SnS-structured SnS in the monolayer limit (uniaxial strain ε = -2% (zigzag), other in-plane axis fixed, optimized from a polar initial guess) was studied in HSE06 on r2SCAN+rVV10 geometries (remark: not checked against measurements), where its in-plane component of the 2D polarization equals 351 pC/m and its effective charge from the dipole moment per metal atom divided by its polar displacement equals 4.4 e.
A Si atom (bonded to 1 O at 1.66 Å and 3 Si at 2.33 to 2.37 Å; 0.7 Å into the Si0.75Ge0.25 from the interface) in a stack of SiO2 on Si0.75Ge0.25(110) strained to Si was studied in PBEsol ΔSCF on HSE06 geometries (remark: atoms' shifts narrowly missed their lab check; one small model of the interface; the frozen core made Si's shifts 12% too large in test molecules), where its silicon 2p binding energy minus its average over the interior of the Si0.75Ge0.25 equals 0.67 eV, its Si 2p BE shift due to initial-state effects, relative to the average BE inside the Si0.75Ge0.25 equals 0.27 eV and its final-state term of ΔE_B(Si 2p) relative to the mean line in the Si0.75Ge0.25 interior equals 0.40 eV.
a free-standing (110) film of 8 cation layers cut from polar orthorhombic (Pca21) Hf0.5Zr0.5O2 (polar axis c, Hf and Zr in alternate planes, with 1 HCl taken up on each face per 37 Å² cell) was studied in r2SCAN on r2SCAN+rVV10 geometries (remark: not checked against measurements; sensitive to the arrangement of H), where its unsigned vacuum potential jump ΔV_vac between opposite faces equals 0.00 eV.
An O atom (bonded to 1 In and 2 Ga; 2.98 Å from the defect) at an O vacancy holding one H (charge -1; as H on metal; the missing O was bonded to 1 Ga and 2 Zn; nearest metals Ga at 1.8 Å, Zn at 2.3 Å, Zn at 2.7 Å, In at 3.1 Å and Ga at 3.8 Å) in amorphous InGaZnO4 of low density (4.75 g/cm³) was studied in r2SCAN (remark: not checked against measurements; a learned potential made the glass; metals trap two of the electrons, and in HSE06 such forms are almost never as stable as charge +1; without the cell's charged background, about 0.2 eV higher per unit of positive charge; with the core hole its sign may differ), where its initial-state O 1s core-level shift (CLS) from the mean O binding energy in the defect-free film equals 0.33 eV and its initial-state oxygen 1s core-electron binding energy minus that of the same atom without the defect equals 0.20 eV.
Within r2SCAN+rVV10, a substrate-free HfO2 film with a thickness of 8 cation layers, cut parallel to the (101) plane of the polar Pca21 crystal (top and bottom surfaces each with 1 adsorbed H2O per 36 Å² cell, polar direction c) (remark: not checked against measurements; it may have no barrier to the lower form; only metastable) is found to have an average bond length d_avg of O coordinated to 3 metal atoms at the surface with negative polarization charge of 2.09 Å, an average Bader charge of O bonded to 3 cations at the negative polar face of -1.30 e, a ⟨d(M–OH)⟩ for OH bound to 1 cation on the P− face of 1.94 Å and a ⟨q_Bader⟩ for OH coordinated by 1 cation on the negative polar face of -0.63 e.
gaseous Pb(NEtMe)2 was studied in PBE0-D3(BJ), where its electric dipole moment equals 0.73 D, its energy of the highest-lying occupied molecular orbital equals -5.46 eV, its theoretical frontier orbital energy gap equals 3.93 eV, its vibrational zero-point energy equals 574.8 kJ mol⁻¹, its standard molar entropy S°_m(298 K) equals 486 J/(mol K) and its harmonic IR peak position of the most intense band equals 2961 cm-1.
the gas-phase dissociation AlMe(NMe3)⁺ → Al(NMe3)⁺ + CH3 was studied in ωB97M-V//ωB97X-D3(BJ) (remark: not checked against measurements), where its 0 K dissociation energy equals 1.46 eV.
Within HSE06, substitutional Ge on an Zn site with added H near the amorphous Al2O3/amorphous InGaZn4O7 interface (d_int = 2.3 Å (in a-InGaZn4O7, from interface #1)) (remark: one site in one model; its depth differs with its charge; not checked against measurements) is found to have a hydrogen binding energy with respect to interstitial H 6.9 Å into amorphous InGaZn4O7 (positive = bound), Fermi level at the valence-band maximum of amorphous InGaZn4O7 of -1.22 eV and a binding energy (positive if bound) relative to interstitial H 6.9 Å into the amorphous InGaZn4O7, Fermi level at mid-gap of amorphous InGaZn4O7 of -1.22 eV.
the gas-phase dissociative electron attachment e⁻ + CdF2 → CdF + F⁻ was studied in r2SCAN-D4//ωB97X-D3(BJ) (remark: not checked against measurements), where its 0 K thermochemical threshold energy equals 1.13 eV.
Within detailed balance with unit sticking on optB88-vdW//rev-vdW-DF2, SiF4 on Si/Ti-terminated Ti5Si3(0001) (remark: the same calculation in rev-vdW-DF2 missed its lab check on binding energies; the program warned about an electronic state) is found to have a lg(k_des/s⁻¹) at T = 200 °C of 1.1, a lg(k_des/s⁻¹) at T = 300 °C of 3.7 and a lg(k_des/s⁻¹) at T = 400 °C of 5.5.
Within r2SCAN, the recoil ejection of N from the surface of bare (100)-oriented TiN surface (T = 0 K, cell area A = 0.71 nm², outward recoil ⊥ surface, outermost N bound to 5 substrate Ti atoms) is found to have a mean length of its N-Ti bonds to the surface (before the kick) of 2.13 Å, a Bader partial charge on the recoil nitrogen atom before it is kicked of -1.74 e and a mean Bader charge on the bonded Ti neighbors before the kick of 1.76 e.
Within HSE06, oxygen-deficient m-Hf0.25Zr0.75O2, S.G. P21/c, 1.56% of the oxygen sublattice vacant without charge compensation (fully relaxed, single Zr24Hf8O63 SQS) (remark: not checked against measurements) is found to have a shortest pseudocubic lattice parameter of 5.144 Å, a pseudocubic lattice parameter b_pc, with a_pc ≤ b_pc ≤ c_pc of 5.192 Å and a maximum pseudocubic lattice parameter of 5.313 Å.